Computed values

| Compound | Symmetry | Case | Functional | Remark | Result |
|---|---|---|---|---|---|
| AgAs3Rb2Se6 | P21/c, #14 | Sr replacing Ag (Sr_Ag) | r²SCAN+rVV10 with HSE06 band edges | further charges may be stable | (1-/1+) charge transition level above the VBM 1.32 eV; (1-/1+) charge transition level below the CBM 0.82 eV |
| diamond (carbon) | - | Si–As complex (Si_C–As_C) | r²SCAN | - | binding energy (As_C^{1+} + Si_C^{0} -> (As_C–Si_C)^{1+}, energy released on pairing) -1.96 eV |
| Cu3S8Ta2Tl3 | C2, #5 | Ta antisite on the Cu site (Ta_Cu), 4c lattice site at (0.13, 0.25, 0.68) in reduced coordinates | HSE | - | (1+/2+) charge transition level above the VBM 0.59 eV; (1+/2+) charge transition level below the CBM 2.03 eV; (0/1+) charge transition level above the VBM 1.37 eV; (0/1+) charge transition level below the CBM 1.25 eV; (1-/0) charge transition level above the VBM 2.51 eV; (1-/0) charge transition level below the CBM 0.11 eV |
| As7In8P (110) surface | F-43m, #216 | top layer In4As3P, then In4As4, from the bulk band edges | HSE | - | E_vac − E_CBM 4.7 eV |
| H6HfK2 | P-62m, #189 | Hf vacancy defect (Vac_Hf) | HSE | - | (2+/4+) charge transition level above the VBM 0.15 eV; (2+/4+) charge transition level below the CBM 4.73 eV; (0/2+) charge transition level above the VBM 2.31 eV; (0/2+) charge transition level below the CBM 2.57 eV; (2-/0) charge transition level above the VBM 3.86 eV; (2-/0) charge transition level below the CBM 1.02 eV |
| monoclinic Pt3Si (11-1) surface | - | top layer Pt, then PtSi | r²SCAN | - | outward relaxation of surface Pt atoms relative to the slab center -0.25 Å |
| Ag2Si2Sr (001) surface | I4/mmm, #139 | top layer Si, then Sr | r²SCAN | - | vacuum work function 4.7 eV |
| kotoite-type cobalt orthoborate | - | neutral B vacancy defect (Vac_B), boron-rich environment | r²SCAN+U | - | ΔM_tot 1 μ_B |
| PN2H (phospham) | P212121, #19 | (001) surface, top layer H, then N and P, from the bulk band edges | r²SCAN | - | valence band maximum below the vacuum level 7.2 eV |
| O12WY6 | R-3, #148 | O vacancy defect (Vac_O), 18f (0.03, 0.22, 0.4) | r²SCAN with HSE06 band edges | further charges may be stable | ZPL energy for hole capture by the +1 charge state 3.48 eV; relaxation energy for hole capture in charge state +1 0.93 eV; mean energy of the phonons coupled to hole capture by a centre of charge +1 75 meV; lower-bound Huang-Rhys factor for capture of a hole by the defect with charge +1 12.4; classical barrier for nonradiative hole capture in charge state +1 1.75 eV; luminescence peak if a centre of charge +1 captures a hole radiatively 2.55 eV |
| Cd3Cl8Hg | R-3m, #166 | Cd vacancy defect (Vac_Cd) | r²SCAN+rVV10 with HSE06 band edges | - | (0/1+) charge transition level above the VBM 0.52 eV; (0/1+) charge transition level below the CBM 3.26 eV; (2-/1-) charge transition level above the VBM 1.90 eV; (2-/1-) charge transition level below the CBM 1.88 eV |
| CoCrRh6 | P4/mmm, #123 | neutral Rh vacancy defect (Vac_Rh), rhodium-rich environment, lattice site 2f at (x, y, z) = (0, 0.5, 0) | r²SCAN | - | ΔM_tot 0.1 μ_B |
| (Ga0.625Co0.375)2O3 | C2/m, #12 | random substitutional alloy | r²SCAN | - | mean magnitude of m_s(Co) inside atomic spheres 1.52 μ_B; mean magnitude of m_s(O) inside atomic spheres 0.08 μ_B |
| HfZrO4 (HZO) | Pc, #7 | vacancy–Si complex (Vac_Hf–Si_Hf), ordered alloy | PBE0 | the host may rearrange around Si_Hf–v_Hf(-1); the host may rearrange around v_Hf(-1); v_Hf can rearrange into a lower defect | binding energy (Si_Hf^{0} + Vac_Hf^{1-} -> (Si_Hf–Vac_Hf)^{1-}, energy released on pairing) 1.07 eV |
| Ge2HfO6 (100) surface | C2/c, #15 | top layer O, then Hf, from the bulk band edges | HSE | - | valence band maximum below the vacuum level 9.1 eV |
| GeP4SiZn2 | I-4, #82 | As replacing Si (As_Si) | r²SCAN with HSE06 band edges | - | ZPL energy for hole capture by the 0 charge state 1.38 eV; relaxation energy for hole capture in charge state 0 0.19 eV; mean energy of the phonons coupled to hole capture by a centre of charge 0 36 meV; lower-bound Huang-Rhys factor for capture of a hole by the defect with charge 0 5.2; classical barrier for nonradiative hole capture in charge state 0 1.91 eV; luminescence peak if a centre of charge 0 captures a hole radiatively 1.20 eV |
| Cu2HgSe2SiTe2 (110) surface | C2, #5 | top layer half a layer of Hg, then Se, from the bulk band edges | r²SCAN+rVV10 | - | E_vac − E_CBM 4.4 eV |
| SrZnO2 (strontium zinc oxide) | Pnma, #62 | O vacancy defect (Vac_O), 4c lattice site at (0.05, 0.25, 0.74) in reduced coordinates | DD-RSH-CAM | further charges may be stable | (1+/2+) charge transition level above the VBM 3.29 eV; (1+/2+) charge transition level below the CBM 2.03 eV; (0/1+) charge transition level above the VBM 3.67 eV; (0/1+) charge transition level below the CBM 1.64 eV |
| P4SiSnZn2 | I-4, #82 | Si antisite on the Sn site (Si_Sn), at the chemical potential limit most favorable to the defect | r²SCAN with HSE06 band edges | - | defect formation energy of the 0 charge state for E_F at the valence band edge 0.14 eV |
| InRu2O6 | P-3m1 | (20-21) surface, ending in 4 O over Ru2O2 | r²SCAN | - | surface energy per unit area 1.1 J/m2 |
| Ba4InO (010) surface | Cmcm, #63 | top layer 2 Ba, then In | r²SCAN+rVV10 | - | outward relaxation of surface Ba atoms relative to the slab center 0.08 Å |
| Al8Cu4Er | I4/mmm, #139 | Mn in dilute solid solution | r²SCAN | it replaces Cu; with a chemical potential of -0.63 eV for the replaced atom | enthalpy of dissolution of the solute from its elemental form -0.74 eV |
| GeN3Sr3 (10-11) surface | R-3, #148 | top layer Sr, then N, from the bulk band edges | HSE | - | E_vac − E_CBM 1.5 eV |
| BaFe2As2 | I4/mmm | (001) surface, ending in half a plane of Ba over As | r²SCAN | - | half the trace of the surface stress tensor (tensile positive) 0.2 N/m |
| (V0.625Ga0.375)2O3 | C2/c, #15 | random substitutional alloy | r²SCAN+U | - | mean magnitude of m_s(V) inside atomic spheres 1.48 μ_B |
| Eu2TeBr2 | R-3m | - | r²SCAN+rVV10 | - | Eu local moment 6.88 μ_B; Te local moment -0.06 μ_B; Br local moment -0.03 μ_B |
| wurtzite AlN | P63mc | C on N's site next to Zn on Al's site | PBE0 | C_N–Zn_Al(+3) has rearranged away from the named sites | (0/3+) charge transition level above the VBM 1.45 eV |
| CuSe2Y (201) surface | C2/m, #12 | top layer CuSe, then Y, from the bulk band edges | r²SCAN | - | valence band maximum below the vacuum level 4.7 eV |
| Mn2RuSn | I-4m2 | (001) surface, ending in half a plane of MnSn over MnRu | r²SCAN | - | sphere-integrated magnetisation of the outermost manganese atoms 3.94 μ_B |
| CuNiS4 | C2/c, #15 | - | r²SCAN+rVV10 | - | computed band gap of the monolayer 0.00 eV |
| rutile zinc fluoride | - | S replacing F (S_F) | r²SCAN with HSE06 band edges | further charges may be stable | ZPL energy for hole capture by the -1 charge state 3.66 eV; relaxation energy for hole capture in charge state -1 1.68 eV; mean energy of the phonons coupled to hole capture by a centre of charge -1 30 meV; lower-bound Huang-Rhys factor for capture of a hole by the defect with charge -1 56.0; classical barrier for nonradiative hole capture in charge state -1 0.58 eV; luminescence peak if a centre of charge -1 captures a hole radiatively 1.98 eV |
| B2CaMnO6 (01-12) surface | R-3, #148 | top layer half a layer of O, then B, O, half a layer of O and CaMn | r²SCAN+U | - | surface energy per unit area 0.9 J/m2 |